Computed values

Calculations on the dissociation of an isolated MnOBr molecule into MnO and Br⁻ upon capture of a free electron with ωB97M-V//ωB97X-D3(BJ) (remark: not checked against measurements; spin-contaminated) yield a reaction threshold energy from thermochemistry at 0 K of -0.03 eV.
With B2GP-PLYP-D3(BJ)//ωB97X-D3(BJ), we obtain for neutral loss of NH2 on electron ionization of gaseous Si(NH2)2 (products: Si(NH2)⁺ + NH2 + 2 e⁻) (remark: not checked against measurements) a reaction threshold energy from thermochemistry at 0 K of 11.01 eV.
With B2GP-PLYP-D3(BJ)//ωB97X-D3(BJ), we obtain for the gas-phase dissociative electron attachment e⁻ + MoCl2Br → MoCl2⁻ + Br (remark: not checked against measurements) a reaction threshold energy from thermochemistry at 0 K of 1.06 eV.
With r2SCAN-D4//ωB97X-D3(BJ), we obtain for the gas-phase dissociative ionization e⁻ + Si(vinyl)F → Si(vinyl) + F⁺ + 2 e⁻ (remark: not checked against measurements) a reaction threshold energy from thermochemistry at 0 K of 23.63 eV.